First-principles data

Crystal & Symmetry & Case & Method & Remark & Result \\
\hline
m-ZrO2 & - & Pt_Zr defect, net spin moment: 0 μB for charge -2, 1 μB for charge -3 & r2SCAN & one charge is never the lowest (negative U); one charge would lose its carrier to a band; the host also self-traps holes; such values missed their lab check & emission linewidth at 0 K for hole capture by the -3 charge state 0.62 eV \\
wurtzite AlN & - & Cr_Al defect, net spin moment: 2 μB for charge +1, 3 μB for charge 0 & DD-r2SCAN & such values missed their lab check & full width at half maximum of the emission band at 0 K for electron capture at charge +1 0.67 eV; emission linewidth at 0 K for hole capture by the 0 charge state 0.61 eV \\
diamond cubic Si & - & (C_i + Au_Si) complex, net spin moment: 0 μB for charge -1, 1 μB for charge -2 & DD-r2SCAN & the same atoms are lower as another defect; the spin is unsure; may be a broken-symmetry spin state; such values missed their lab check & emission linewidth at 0 K for hole capture by the -2 charge state 0.11 eV \\
ordered Hf0.5Zr0.5O2 & Pc & N_O defect, O position, neighbour shell 2 Hf + 2 Zr averaging 2.19 Å, spin moment 0 μB at q = +7, 1 μB at q = +6, metastable at q = +6 & HISS & it has rearranged away from the named sites; one charge is never the lowest (negative U); an unsure charge correction; a lower structure may be missing; the host also self-traps holes; such values missed their lab check & emission linewidth at 0 K for hole capture by the +6 charge state 0.57 eV \\
α-Al2O3 & R-3c & Li_Al defect, net spin moment: 1 μB for charge -1, 0 μB for charge -2 & HSE06 & such values missed their lab check & full width at half maximum of the emission band at 0 K for electron capture at charge -1 0.81 eV \\
cubic Y2O3 & Ia-3 & Zr on Y's site, on the Y site with 6 O neighbours at a mean 2.28 Å, net spin 1 μB at charge 0 and 0 μB at charge -1, in a metastable form at charge -1 & DD-r2SCAN & a lower electronic state was found; the host also self-traps holes; such values missed their lab check & emission linewidth at 0 K for hole capture by the -1 charge state 0.50 eV \\